{"compound": "BN", "space_group": "F-43m", "system": "[110], [001] shear strain component = +0.75%", "method": "HSE06 hybrid DFT", "mean NN distance [Å]": 1.552, "shortest N–neighbor distance in the first coordination shell [Å]": 1.552, "largest N–ligand distance in the first coordination shell [Å]": 1.562}